Simulation summary

According to HSE06 on r²SCAN+rVV10 geometries, the noncentrosymmetric orthorhombic Pca2₁ polymorph of ZrO2 ((001) film at -2% biaxial strain) (remark: not checked against measurements) has a theoretical bandgap of 5.5 eV.
At the DFT-LDA level, t-HfO2:Mg (P42/nmc) with 6.25% Mg on the cation sublattice and 3.12% charge-compensating V_O on the O sublattice (clamped to the polar phase's (111) plane at +2% biaxial strain, in its own lowest orientation, one quasi-random Hf30Mg2O62 cell) (remark: not checked against measurements; the tetragonal cell is distorted, and is tetragonal only on average) shows a theoretical bandgap (counting any defect levels) of 4.1 eV.
At the HSE06 on r²SCAN+rVV10 geometries level, layered hexagonal (held flat) AlN with Mg on 2.08% of the cation sites and O on 2.08% of the anion sites (stress-free, one quasi-random Al47MgN47O cell) (remark: this method missed its lab check) shows a theoretical bandgap (counting any defect levels) of 4.7 eV.
According to optB86b-vdW, an α-In2Se3 vdW bilayer stacked AcBbA BcCaB with fourfold coordination in the two inner cation planes (at -4% biaxial strain, sites lettered from the bottom, anions in capitals) (remark: not checked against measurements; a layer's own planes slip at some shifts, so it may keep its form only by symmetry) has a theoretical bandgap of 0.4 eV.
At the HSE06 on r²SCAN+rVV10 geometries level, Hf0.5Zr0.5O2:Si (Pca2₁, Si on 6.25% of cation sites) ((111) film at -1% biaxial strain, one quasi-random Hf15Zr15Si2O64 cell, uniform polarization reversal through the tetragonal structure) (remark: the tetragonal structure is distorted) shows a theoretical bandgap (at the transition state) of 5.6 eV.
At the DFT-LDA level, zinc-blende-type Al0.67Sc0.33N alloyed with Ge, with cation-site fractions of 12.5% Ge and 4.17% compensating vacancies (stress-free, one quasi-random Al24Sc16Ge6N48 cell) (remark: the same calculation in HSE06 missed its lab check) shows a theoretical bandgap (counting any defect levels) of 1.9 eV.
According to HSE06 on r²SCAN+rVV10 geometries, HfO2:Mg (Pca2₁, 3.12% cation-site substitution, 1.56% of O sites vacant for charge balance) ((111) film at -3% biaxial strain, one quasi-random Hf31MgO63 cell) (remark: not checked against measurements) has a theoretical bandgap (counting any defect levels) of 5.4 eV.
According to HSE06 on r²SCAN+rVV10 geometries, the 180° domain wall parallel to (11-20) in SiC (wurtzite, P6_3mc) (the armchair inversion boundary) (remark: not checked against measurements; small changes of the gap are unreliable) has a theoretical bandgap (of a single domain, on the supercell's k-mesh) of 3.2 eV, a theoretical bandgap (with the walls, on the supercell's k-mesh) of 3.2 eV, an upward shift of the valence band top from its single-domain position of 0.02 eV and a ΔE_CBM (vs. single domain) of 0.11 eV.
At the HSE06 on r²SCAN+rVV10 geometries level, zinc blende GaN with Sb on 25% of the cation sites (stress-free, one quasi-random Ga36Sb12N48 cell) (remark: this method missed its lab check) shows a theoretical bandgap (counting any defect levels) of 1.1 eV.
At the HSE06 hybrid DFT level, t-ZrO2:Er (P42/nmc) with 6.25% Er on the cation sublattice and 1.56% charge-compensating V_O on the O sublattice (stress-free, one quasi-random Zr30Er2O63 cell) (remark: not checked against measurements; 4f levels left out) shows a theoretical bandgap (counting any defect levels) of 5.7 eV.
According to HSE06 on r²SCAN+rVV10 geometries, rutile-phase TiO2 containing 2 Al and 2 Sb in place of Ti atoms per 8 formula units (lowest arrangement found, stress-free, space group Cmmm) (remark: not checked against measurements) has a theoretical bandgap of 3.3 eV.
According to HSE06 on r²SCAN+rVV10 geometries, wz-AlN with a cation-site Gd concentration of 8.33% ((0001) film at +3% biaxial strain, one quasi-random Al44Gd4N48 cell, uniform polarization reversal through the layered hexagonal structure) (remark: 4f levels left out) has a theoretical bandgap (at the transition state) of 3.6 eV.
At the DFT (PBEsol) level, HfO2:In (Pca2₁, 6.25% cation-site substitution, 1.56% of O sites vacant for charge balance) ((001) film at 0% biaxial strain, one quasi-random Hf30In2O63 cell) (remark: not checked against measurements) shows a theoretical bandgap (counting any defect levels) of 3.5 eV.
According to HSE06 on r²SCAN+rVV10 geometries, perovskite SrSnO3 ((001) film at -3% biaxial strain, space group I4/mcm) (remark: not checked against measurements) has a theoretical bandgap of 4.0 eV.
According to HSE06 on r²SCAN+rVV10 geometries, the 180° domain wall on (31-40) in wurtzite CuBr (an IDB* with a kink every 3½ cells, whose step moves those kinks, at -3% biaxial strain across the polar axis) (remark: not checked against measurements; small changes of the gap are unreliable) has a theoretical bandgap (of a single domain, on the supercell's k-mesh) of 2.2 eV, a theoretical bandgap (with the walls, on the supercell's k-mesh) of 1.9 eV, an upward shift of the valence band top from its single-domain position of 0.05 eV and a ΔE_CBM (vs. single domain) of -0.25 eV.
At the r2SCAN meta-GGA level, Zn+Ti co-substituted rocksalt GaN (cation-site fractions: 25% Zn, 25% Ti) (stress-free, one quasi-random Ga24Zn12Ti12N48 cell) (remark: the same calculation in HSE06 missed its lab check) shows a theoretical bandgap (counting any defect levels) of 1.2 eV.
At the HSE06 hybrid DFT level, monoclinic (P21/c) ZrO2 with Sr on 9.38% of the cation sites and compensating vacancies on 4.69% of the O sites (stress-free, one quasi-random Zr29Sr3O61 cell) (remark: not checked against measurements) shows a theoretical bandgap (counting any defect levels) of 5.2 eV.
At the HSE06 on r²SCAN+rVV10 geometries level, BaTiO3 in its perovskite form ((001) film clamped to the lattice of SrMoO3, space group Cm) (remark: not checked against measurements) shows a theoretical bandgap of 3.5 eV.
According to HSE06 hybrid DFT, wurtzite ZnO with Be on 41.7% of the cation sites (stress-free, one quasi-random Zn28Be20O48 cell) (remark: this method missed its lab check) has a theoretical bandgap (counting any defect levels) of 4.0 eV.
According to HSE06 on r²SCAN+rVV10 geometries, Hf0.5Zr0.5O2:Ce (Pca2₁, Ce on 6.25% of cation sites) ((001) film at +2% biaxial strain, one quasi-random Hf15Zr15Ce2O64 cell, uniform polarization reversal with the polar and spacer layers swapping roles) has a theoretical bandgap (at the transition state) of 3.9 eV.
At the r²SCAN+rVV10 level, an (010)-oriented 180° domain boundary in polar orthorhombic HfO2, space group Pca2_1 (with the tetragonal pattern kept and the polar layers shifted by half a cell, strained across the polar axis by +3% along a and 0% along b) (remark: not checked against measurements) shows a theoretical bandgap (of a single domain, on the supercell's k-mesh) of 5.0 eV, a theoretical bandgap (with the walls, on the supercell's k-mesh) of 4.9 eV, an upward shift of the valence band top from its single-domain position of 0.09 eV and a ΔE_CBM (vs. single domain) of 0.02 eV.
According to HSE06 on r²SCAN+rVV10 geometries, α-PbO2-type SnO2 (stress-free, space group Pbcn) (remark: not checked against measurements; the α-PbO2-type cell's phonons weren't tested) has a theoretical bandgap of 3.2 eV.
According to r²SCAN+rVV10, the 180° domain wall on (11-20) in wurtzite InN (the armchair inversion boundary, at +2% biaxial strain across the polar axis) (remark: not checked against measurements; one structure has almost no gap; small changes of the gap are unreliable) has a theoretical bandgap (of a single domain, on the supercell's k-mesh) of 0.1 eV, a theoretical bandgap (with the walls, on the supercell's k-mesh) of 0.0 eV, an upward shift of the valence band top from its single-domain position of 0.08 eV and a ΔE_CBM (vs. single domain) of -0.03 eV.
At the HSE06 on r²SCAN+rVV10 geometries level, zirconium-doped wurtzite GaN (18.8% of the cation sites) with 6.25% compensating cation vacancies (stress-free, one quasi-random Ga36Zr9N48 cell) (remark: this method missed its lab check) shows a theoretical bandgap (counting any defect levels) of 2.7 eV.
At the DFT-LDA level, Hf0.5Zr0.5O2:Mg (Pca2₁, 3.12% cation-site substitution, 1.56% of O sites vacant for charge balance) (clamped to the polar phase's (001) plane at +2% biaxial strain, in its own lowest orientation, one quasi-random Zr16Hf15MgO63 cell) (remark: not checked against measurements) shows a theoretical bandgap (counting any defect levels) of 3.7 eV.
At the DFT-LDA level, ZrO2:Sr (Pca2₁, 6.25% cation-site substitution, 3.12% of O sites vacant for charge balance) ((001) film at 0% biaxial strain, one quasi-random Zr30Sr2O62 cell) (remark: not checked against measurements) shows a theoretical bandgap (counting any defect levels) of 3.5 eV.
At the r²SCAN+rVV10 level, rs-Al0.67Sc0.33N doped with 2.08 cation% Mg and 2.08 anion% O (stress-free, one quasi-random Al31Sc16MgN47O cell) (remark: the same calculation in HSE06 missed its lab check) shows a theoretical bandgap (counting any defect levels) of 1.8 eV.
At the DFT-LDA level, monoclinic (P21/c) Hf0.5Zr0.5O2 with La on 12.5% of the cation sites, Ge on 6.25% of the cation sites and compensating vacancies on 3.12% of the O sites (stress-free, one quasi-random Hf13Zr13La4Ge2O62 cell) (remark: not checked against measurements) shows a theoretical bandgap (counting any defect levels) of 3.3 eV.
At the HSE06 on r²SCAN+rVV10 geometries level, zinc blende AlN with Be on 4.17% of the cation sites and Hf on 4.17% of the cation sites (stress-free, one quasi-random Al44Be2Hf2N48 cell) (remark: this method missed its lab check) shows a theoretical bandgap (counting any defect levels) of 3.8 eV.
According to r2SCAN meta-GGA, polar orthorhombic (Pca21) Hf0.5Zr0.5O2 with uncompensated vacancies on 3.12% of the O sites ((001) film at +2% biaxial strain, one quasi-random Hf16Zr16O62 cell) (remark: not checked against measurements) has a theoretical bandgap (counting any defect levels) of 1.6 eV.
At the HSE06 on r²SCAN+rVV10 geometries level, monoclinic (P21/c) ZrO2 with Al on 18.8% of the cation sites and compensating vacancies on 4.69% of the O sites (stress-free, one quasi-random Zr26Al6O61 cell) (remark: not checked against measurements) shows a theoretical bandgap (counting any defect levels) of 5.2 eV.
At the HSE06 on r²SCAN+rVV10 geometries level, polar orthorhombic (Pca21) Hf0.5Zr0.5O2 with Y on 6.25% of the cation sites, Ga on 6.25% of the cation sites and compensating vacancies on 3.12% of the O sites (stress-free, one quasi-random Hf14Zr14Y2Ga2O62 cell, uniform polarization reversal through the tetragonal structure) (remark: the tetragonal structure is distorted) shows a theoretical bandgap (at the transition state) of 5.0 eV.